Computed values

When B vacancy in γ-BiB3O6 [P21/c] (site 4e at 0.32 0.66 0.79) is calculated with r2SCAN with HSE06 band edges, the (+3/+1) level relative to the valence band maximum is 0.77 eV, the (+3/+1) level's depth below the conduction band minimum is 4.16 eV, the (+1/0) level relative to the valence band maximum is 1.48 eV and the (+1/0) level's depth below the conduction band minimum is 3.45 eV.

We ran HSE06 on the (110) surface of Ba3TiS5 [I4/mcm] (ending in half a plane of Ba2S2 over Ba, from the bulk band edges) and found that its electron affinity is 2.7 eV.

We ran r2SCAN+rVV10 on a (010)-oriented surface of C10H18Cu2N4O10 [P-1] (a half-occupied layer of H termination above O, 2 H, a half-occupied layer of H and NO) and found that its surface energy is 0.3 J/m².

When the v_As defect in rhodium diarsenide (RhAs2) [P21/c] (4e site (0.34, 0.63, 0.13)) is calculated with r2SCAN with HSE06 band edges (remark: further charges may be stable), the ZPL position for hole capture by a center of charge -1 is 0.44 eV, the structural relaxation energy after a defect of charge -1 captures a hole is 0.05 eV, the luminescence peak if a centre of charge -1 captures a hole radiatively is 0.39 eV and the FWHM at 300 K of the luminescence from hole capture by a centre of charge -1 is 0.12 eV.

When a (001)-oriented surface of orthorhombic copper germanide (CuGe termination above 2 Cu) is calculated with r²SCAN, the average surface stress (fxx + fyy)/2 (positive in tension) is 2.0 N/m.

When a (001)-oriented surface of Pd2NdO4 [I41/a] (a half-occupied layer of Pd termination above 2 O) is calculated with r²SCAN, the surface energy is 1.8 J/m².

When the Ga_i–Ca_Ga pair in hexagonal gallium nitride is calculated with r²SCAN, the Eb for Ca_Ga^-1 + Ga_i^+3 → (Ca_Ga-Ga_i)^+2 (positive if bound) is 3.07 eV and the Eb for Ca_Ga^-1 + Ga_i^+1 → (Ca_Ga-Ga_i)^0 (positive if bound) is 0.99 eV.

We ran HSE06 on the Si_Zr–Sc_Zr pair in baddeleyite (zirconia) (remark: some electrons of Sc_Zr–Si_Zr(-3) may be the host's own; some electrons of Si_Zr(-2) may be the host's own) and found that its Eb for Sc_Zr^-1 + Si_Zr^-2 → (Sc_Zr-Si_Zr)^-3 (positive if bound) is -0.12 eV.